Simulation summary

Calculations on La4BiAs2Te [P2/m, #10] with PET-MAD-S 1.6 (machine-learned potential) yield a formation energy of -1.74 eV/atom.
Calculations on Sn3Pt2Te10 [P-3m1, #164] with HSE06+D3(BJ) (remark: doubtful: it includes the strain energy of another functional's geometry) yield a formation energy of -0.28 eV/atom.
Calculations on BeAg2SnSe4 [I-4] with HSE06 (remark: doubtful: it includes the strain energy of another functional's geometry) yield a formation energy of -0.48 eV/atom.
With MACE-MPA-0 (machine-learned potential), we obtain for Ba3CaGe2O8 [P-3m1] a formation energy of -2.64 eV/atom.
With r²SCAN, we obtain for AuPdSn4 [I-4m2, #119] a formation energy of -0.07 eV/atom.
Calculations on Ag2Li2MoO4 [C2/m, #12] with N12 (remark: doubtful: it includes the strain energy of another functional's geometry) yield a formation energy of -1.26 eV/atom.
Calculations on CdZn2Se2Te [P3m1, #156] with SevenNet-l3i5 (machine-learned potential) yield a formation energy of -0.58 eV/atom.
With PET-OMAD-S (machine-learned potential), we obtain for PtCd8 [I4/mmm, #139] a formation energy of -0.08 eV/atom.
Calculations on Co3Pd2Fe3 [P3m1, #156] with SCAN+rVV10 (remark: doubtful: it includes the strain energy of another functional's geometry) yield a formation energy of 0.04 eV/atom.
Calculations on SrCo2NiF8 [P2/m, #10] with HSE06 (remark: not the ground state; doubtful: it includes the strain energy of another functional's geometry) yield a formation energy of -2.85 eV/atom.
Calculations on Ba2FeH6 [Fm-3m, #225] with HSE06 yield a formation energy of -0.51 eV/atom.
With HSE06, we obtain for La2LuAg [I4/mmm, #139] (remark: doubtful: it includes the strain energy of another functional's geometry) a formation energy of -0.10 eV/atom.
Calculations on HfZr2S3Se3 [R3, #146] with rev-vdW-DF2 yield a formation energy of -1.54 eV/atom.
With SCAN, we obtain for NbAuAl [P6_3/mmc, #194] a formation energy of -0.52 eV/atom.
With PBEsol, we obtain for Ag4Au5Cu [P2/m, #10] a formation energy of -0.05 eV/atom.
Calculations on BaCaCu8Sb4 [C2/m] with HSE06 (remark: doubtful: it includes the strain energy of another functional's geometry) yield a formation energy of -0.29 eV/atom.